{"formula": "Sc3Ru2Al", "sg": "P4/mmm", "case": "(101) surface, 6.1 Å film", "xc": "HISS", "remark": "doubtful: it includes the strain energy of another functional's geometry", "γ_surf [J/m2]": 2.14}